First-principles data

HSE06 ΔSCF on r2SCAN geometries gives an In atom (with a share of the trapped electrons; neighbours O at 2.12, 2.13, 2.21 and 2.27 Å; nearest metal In at 2.83 Å; 1.78 Å from the defect) at an O vacancy holding one H (charge -1; as H on metal; the missing O was bonded to 3 In and 1 Ga; nearest metals In at 1.6 Å, In at 1.8 Å, In at 2.2 Å, Zn at 3.5 Å and Ga at 3.6 Å) in InGaZnO$_4$ in the amorphous phase (remark: not checked against measurements; a learned potential made the glass; metals trap two of the electrons, and in HSE06 such forms are almost never as stable as charge +1; without the cell's charged background, about 0.2 eV higher per unit of positive charge) a ΔBE(In 3d) relative to the In mean in the defect-free film of -0.13 eV.